{"compound": "Ag2NiFeF7", "space_group": "Imma, no. 74", "method": "r2SCAN+U", "hole mass (along a) [m_e]": 7.7, "hole mass (along b) [m_e]": 8.6, "hole mass (along c) [m_e]": 10}
{"compound": "SrIrPdIn2", "space_group": "P4/nmm, no. 129", "system": "recoil-free γ-ray resonance absorption by iridium-193", "method": "DFT-r2SCAN", "isomer shift against Ir metal (Ir) [mm/s]": 0.43}
{"compound": "Ga2Te2S", "space_group": "Cc", "method": "r2SCAN+rVV10", "electron density of states mass [m_e]": 0.51, "effective density of conduction states at 300 K [per cm³]": 9.2e+18, "distance to the next conduction band [eV]": 0.01, "hole mass [m_e]": 1.1, "hole density of states mass [m_e]": 2.8, "effective density of valence states at 300 K [per cm³]": 1.2e+20}
{"compound": "Sc4CoCu2", "space_group": "Cmmm", "method": "DFT-r2SCAN", "mean Bader charge (Sc) [e]": 1.39, "mean Bader charge (Co) [e]": -1.93, "mean Bader charge (Cu) [e]": -1.81}
{"compound": "CuC3N7H4", "space_group": "P-1, no. 2", "method": "DFT-HSE06", "computed least direct gap [eV]": 2.62}
{"compound": "Y5O4(SeO3)2Cl3", "space_group": "C2/m", "method": "DFT-HSE06", "computed least direct gap [eV]": 5.63, "computed band gap with spin-orbit coupling [eV]": 5.42}
{"compound": "Sc7SiS5", "space_group": "Cmcm, no. 63", "method": "DFT-r2SCAN", "electrons per atom (filled shells, Sc 3d)": 2.0, "band centre from the Fermi level (filled shells, Sc 3d) [eV]": -2.88, "electrons per atom (filled shells, Si 3p)": 3.4, "band centre from the Fermi level (filled shells, Si 3p) [eV]": -2.41, "electrons per atom (filled shells, S 3p)": 4.8, "band centre from the Fermi level (filled shells, S 3p) [eV]": -5.48}
{"compound": "C14H14AgN5O3", "space_group": "P2/c, no. 13", "method": "r2SCAN+rVV10", "electrons per atom (filled shells, Ag 4d)": 9.8, "band centre from the valence band top (filled shells, Ag 4d) [eV]": -2.06, "electrons per atom (filled shells, C 2p)": 2.8, "band centre from the valence band top (filled shells, C 2p) [eV]": -5.62, "electrons per atom (filled shells, O 2p)": 4.5, "band centre from the valence band top (filled shells, O 2p) [eV]": -3.77}
{"compound": "Sr2Cu3Zn2", "space_group": "C2/m", "method": "DFT-r2SCAN", "resistivity times mean free path along worst axis [×10⁻¹⁶ Ω m²]": 22.2}
{"compound": "layered perovskite NaYTiO4", "space_group": "Pbcm, no. 57", "method": "DFT-r2SCAN", "elastic constant (C11) [GPa]": 153, "elastic constant (C12) [GPa]": 101, "elastic constant (C13) [GPa]": 91.5, "elastic constant (C22) [GPa]": 205, "elastic constant (C23) [GPa]": 57.8, "elastic constant (C33) [GPa]": 207}
{"compound": "ZrCuIn", "space_group": "Cmcm, no. 63", "method": "DFT-r2SCAN", "elastic constant (C44) [GPa]": 52.8, "elastic constant (C55) [GPa]": 58.4, "elastic constant (C66) [GPa]": 74.8}
{"compound": "Y2O2(CO3)", "space_group": "Ama2", "method": "r2SCAN shifted to the HSE06 gap", "refractive index at long wavelengths": 1.83, "electronic permittivity": 3.34, "refractive index at 589 nm": 1.85, "birefringence at long wavelengths": 0.067, "birefringence at 589 nm": 0.069, "Abbe number": 53}
{"compound": "TiCuAl", "space_group": "Amm2", "method": "DFT-r2SCAN", "formation energy [eV/atom]": -0.37}
{"compound": "Ti6V2Mo", "space_group": "P-1", "method": "DFT-r2SCAN", "remark": "metallic, and in good metals electrons carry most of the heat", "bulk over shear modulus": 2.56, "longitudinal sound speed [km/s]": 5.75, "transverse sound speed [km/s]": 2.92, "mean sound speed [km/s]": 3.27, "Debye temperature [K]": 383, "minimum lattice thermal conductivity [W/(m K)]": 1.0}
{"compound": "MoPt2", "space_group": "Cmcm, no. 63", "method": "DFT-r2SCAN", "unscreened plasma energy of free electrons [eV]": 5.41, "least unscreened plasma energy over polarisations [eV]": 4.02, "sunlight absorbed by an opaque piece [%]": 36, "daylight through a 10 nm film [%]": 12, "width of hyperbolic range [eV]": 0.00, "mean interband ε2 from 800 to 2500 nm": 42}
{"compound": "K6VBr8", "space_group": "Fm-3m, no. 225", "method": "r2SCAN+U+rVV10", "magnetisation [T]": 0.065}
{"compound": "NiIrZn2", "space_group": "Fm-3m, no. 225", "method": "DFT-r2SCAN", "nearest neighbours (Ir–Zn) [Å]": 2.54, "nearest neighbours (Ni–Zn) [Å]": 2.54}
{"compound": "Li2VPN4", "space_group": "I-4, no. 82", "method": "DFT-r2SCAN", "electron mass (in the ab plane) [m_e]": 1.4, "electron mass (along c) [m_e]": 1.1}
{"compound": "Mg3ZnGa12", "space_group": "P4/mmm", "method": "DFT-r2SCAN", "unscreened plasma energy of free electrons [eV]": 8.76, "least unscreened plasma energy over polarisations [eV]": 7.82, "lowest plasmon [eV]": 13.69, "plasmonic quality −ε1/ε2 at 633 nm": 2.4, "sunlight absorbed by an opaque piece [%]": 10, "daylight through a 10 nm film [%]": 10}
{"compound": "CsNaSeF6", "space_group": "P312, no. 149", "method": "r2SCAN shifted to the HSE06 gap", "refractive index at long wavelengths": 1.52, "electronic permittivity": 2.33, "refractive index at 589 nm": 1.55, "birefringence at long wavelengths": 0.001, "birefringence at 589 nm": 0.000, "Abbe number": 32}
{"compound": "Sc2Bi", "space_group": "I4/mmm, no. 139", "method": "DFT-r2SCAN", "electrons per atom (filled shells, Sc 3d)": 1.9, "band centre from the Fermi level (filled shells, Sc 3d) [eV]": -1.47, "electrons per atom (filled shells, Bi 6s)": 1.6, "band centre from the Fermi level (filled shells, Bi 6s) [eV]": -11.69, "electrons per atom (filled shells, Bi 6p)": 4.0, "band centre from the Fermi level (filled shells, Bi 6p) [eV]": -3.30}
{"compound": "Ru2Rh5Pt2", "space_group": "P-1, no. 2", "method": "DFT-r2SCAN", "permittivity at 633 nm (ε1)": -36, "permittivity at 633 nm (ε2)": 35}
{"compound": "NaBiMn2Cl8", "space_group": "P2/m, no. 10", "method": "r2SCAN+U+rVV10", "sizes of spin moments (with spin-orbit coupling, Mn) [μB]": 4.47}
{"compound": "Y6Pt13Al4", "space_group": "Im-3m, no. 229", "method": "DFT-r2SCAN", "elastic constant (C11) [GPa]": 218, "elastic constant (C12) [GPa]": 127, "elastic constant (C44) [GPa]": 78.3}